Computed values

r2SCAN meta-GGA predicts that interstitial oxygen close to the interface of SiO2 with the (11-20) face of 4H-SiC (depth 0.4 Å in amorphous SiO2 measured from interface 2, bonds to 1 C and 2 Si in the 0 charge state and to 2 Si in the -2 state) (remark: one site in one model; its rebonding leaves an atom further out short of a bond; its depth differs with its charge; the same calculation in HSE06 missed its lab check) has an effective correlation energy U_eff at charge state -1 of 0.39 eV. DD-PBE0 gives O-vacancy defect in an a-In-Si-O film composition of In:Si = 5:1 (atomic) (EF = EC, 23 sampled sites capable of trapping electrons) (remark: a learned potential made the glass; not checked against measurements) a percentage of sites with q = +2 as the lowest-energy charge state of 57 % and a percentage of sites with q = 0 as the lowest-energy charge state of 43 %. r2SCAN+rVV10 predicts that the band of the antisymmetric C-H stretch of CH3 bonded to N (the higher in wavenumber of 2 such; 4 modes per cell) at the reacting site after the step O-H* + Hf(NMe2)4 → O-Hf(NMe2)3* + HNMe2 on 4H-SiC(0001) with 1 ML of OH atop the surface Si atoms (cell covering 1.0 square nanometres) (remark: not checked against measurements; an idealized termination; the product may have lower forms) has an IIR per cell (E ⊥ surface) of 8.3 km/mol. harmonic transition-state theory on rev-vdW-DF2 predicts that the reaction Al(MeCp)(CH3)2* → Al(CH3)2* + (MeCp)* on Al-terminated D023-ZrAl3(110) (remark: this method missed its lab check on barriers; no saddle, as the path falls straight to the products) has a log10 of the rate constant of the forward reaction in s⁻¹ at 200 °C of 11.6, a log10 of the rate constant of the forward reaction in s⁻¹ at 300 °C of 11.8, a log10 of the rate constant of the forward reaction in s⁻¹ at 400 °C of 11.9, a log10 of the site-normalized backward rate constant in s⁻¹ at unit coverages, 300 °C of 8.3 and a log10 of the reaction probability per incident gas molecule at 300 °C of 0.0. r2SCAN meta-GGA gives Be on B's site next to S on N's site in BN in F-43m (in its lowest form at each charge) (remark: not checked against measurements) a V_rel (q = 0) of 11.4 Å^3, a slope of the defect formation energy versus biaxial strain in the (001) plane (tensile positive) for charge state 0 of -438 meV/%, a lowest slope of formation energy vs. tensile strain among defect orientations, uniaxial stress along [110], charge 0 of -235 meV/% and a strain derivative of the defect formation energy for uniaxial stress along [110] (tensile strain positive), charge state 0, maximum over defect orientations of -205 meV/%. r2SCAN meta-GGA gives an In atom (bonded to 4 O; to 5 O without the defect; 3.68 Å from the defect) at an O vacancy (charge +2; the missing O was bonded to 1 In and 2 Ga; nearest metals In at 2.4 Å, Ga at 2.9 Å, In at 3.3 Å, Ga at 3.4 Å and Ga at 3.5 Å) in amorphous In-Ga oxide (In:Ga = 1:1) (remark: not checked against measurements; a learned potential made the glass; includes a lasting rearrangement of the glass; without the cell's charged background, about 0.2 eV higher per unit of positive charge; with the core hole its sign may differ) an In 1s BE shift (initial state only) vs. mean In BE of the defect-free film of 0.55 eV and an initial-state contribution to the In 1s binding energy shift, referenced to the same atom with no defect present of 0.03 eV. r2SCAN+rVV10 gives a freestanding (110)-oriented ZrO2 thin film 8 cation layers thick, cut from the ferroelectric orthorhombic Pca2_1 phase (polar c axis, 1 × (3 O → 2 N) per 37 Å² cell on each surface) (remark: not checked against measurements) an interlayer relaxation between cation layers 1 and 2 relative to the bulk (numbered from the surface, averaged over both faces) of -9.9 %, an interlayer relaxation between cation layers 2 and 3 relative to the bulk (numbered from the surface, averaged over both faces) of -1.2 %, an interlayer relaxation between cation layers 3 and 4 relative to the bulk (numbered from the surface, averaged over both faces) of 2.9 % and an interlayer relaxation between cation layers 4 and 5 relative to the bulk (numbered from the surface, averaged over both faces) of -1.2 %. r2SCAN+rVV10 gives the reaction Ga-O + CH3OH → Ga-OCH3 + H-O of one molecule with one Ga-O bond in amorphous InGaZnO4 (at one 1.86 Å bond picked as typical, with the attacked Ga bonded to 5 O, and the leaving O to 2 Ga, 1 In and 1 Zn at angles of 91°, 100° and 158° to the bond, at the transition state) (remark: a learned potential made the glass; other bonds change too; the attacked bond doesn't fully break) a net Bader charge of the gallium atom under attack of 1.96 e, an atoms-in-molecules (AIM) net charge of the leaving oxygen of -1.29 e, a Bader charge of the molecule-derived O of -1.20 e and a Bader charge on the transferred H atom of 0.60 e. r2SCAN+rVV10 gives a Si atom (in Cl3Si; bonded to 3 Cl, and to Ti of the surface; one of 2 alike) of the adsorbed product of the step Si2Cl6 → SiCl3* + SiCl3* (SiCl3 = trichlorosilyl) on clean TiN(100) surface (coverage = 0.86/nm2) (remark: the product may have lower forms) a minimum bond distance r_min(Si–Cl) of 2.07 Å, a distance from Si to its farthest bonded Cl neighbor of 2.19 Å, a length of the Si-Ti bond to the substrate of 2.61 Å and a z − z(top heavy atom of the adsorbate-free surface) of 2.4 Å. ωB97X-D3(BJ) gives gaseous TiH(iPr)3⁻ (doublet, anion of: hydridotriisopropyltitanium) a center-to-ligand Ti-H separation of 1.842 Å, a distance from the Ti centre to the nearest ligand C atom of 2.161 Å, a longest centre–ligand distance r_max(Ti–C) of 2.175 Å, a smallest carbon–titanium–carbon angle of 103 degrees, a ∠(C–Ti–C)_max of 114 degrees and a smallest angle subtended at titanium by its carbon and hydrogen neighbours of 106 degrees. LAK on r2SCAN+rVV10 geometries gives HfS2 (P-3m1) with 1.04% of the S sites occupied by As (3.1×10²⁰ cm⁻³) (neutral dopants periodically arranged in the layered bulk, cell fixed to the undoped r2SCAN+rVV10 one, spin-orbit interaction omitted) (remark: not checked against measurements; the valence band edge is ill-defined) a theoretical mean energy of the second-lowest minority-spin impurity band in the gap above the valence band edge of 0.93 eV, a theoretical minimum of the second-lowest minority-spin dopant-induced band in the gap relative to the valence band maximum of 0.91 eV, a theoretical maximum energy of the second-lowest minority-spin in-gap impurity band above the VBM of 0.95 eV, a fractional occupancy of the second-lowest impurity band in the band gap, minority spin of 0.0 %, a localization on As of the next-to-lowest minority-spin impurity band in the gap of 34 % and a weight of the second-lowest minority-spin in-gap impurity band on the atoms neighboring As of 26 %. HISS + transition-state theory with r2SCAN prefactors predicts that interstitial oxygen in amorphous gallium zinc oxide (Ga:Zn = 5:1) (mean across sites) (remark: a learned potential made the glass; not checked against measurements; it may sooner change its charge at most sites; a lower hop is often missed) has a log10 Γ for the lowest-barrier hop of the O–O bond onto a different pair of O, Γ in s⁻¹, q = 0, 100 °C of -10.6, a log10 Γ for the lowest-barrier hop of the O–O bond onto a different pair of O, Γ in s⁻¹, q = 0, 250 °C of -3.8 and a log10 Γ for the lowest-barrier hop of the O–O bond onto a different pair of O, Γ in s⁻¹, q = 0, 400 °C of 0.0.